DFT results

GGA-PBEsol predicts that tetragonal CrB (I4_1/amd) (at a pressure of 10 GPa) has a unit-cell parameter a of 2.864 Å, a c of 15.39 Å, a theoretical density of 6.608 g/cm3 and an average distance from each atom to its closest neighbor of 1.935 Å. Measurements on CrB (MoB type (low-temperature modification), I41/amd) at ambient pressure find a = 2.94, c = 15.72 Å. Measurements on CrB (tetragonal, I41/amd) at ambient pressure find a density of 6200 kg/m³.
r²SCAN gives Zr2CoGe (P21/m) a unit-cell parameter a of 5.424 Å, a b of 3.751 Å, a c of 7.482 Å, a theoretical density of 7.341 g/cm3, an average distance from each atom to its closest neighbor of 2.552 Å and a β angle of the conventional unit cell of 111.1 degrees.
r²SCAN gives Y4HfZr3O14 (R-3m) (under biaxial strain of +1.5% in the (0001) plane) a unit-cell parameter a of 7.519 Å, a c of 17.97 Å, a theoretical density of 5.840 g/cm3, an average distance from each atom to its closest neighbor of 2.135 Å, a shortest O nearest-neighbour distance of 2.067 Å and a longest center-to-vertex distance in the O coordination polyhedron of 2.290 Å.
GGA-PBEsol predicts that Fe3Pt12Al (P4/mmm) (under biaxial strain of +0.75% in the (001) plane) has a unit-cell parameter a of 3.898 Å, a c of 15.24 Å, a theoretical density of 18.18 g/cm3, an average distance from each atom to its closest neighbor of 2.718 Å, a shortest Fe nearest-neighbour distance of 2.709 Å and a longest center-to-vertex distance in the Fe coordination polyhedron of 2.757 Å.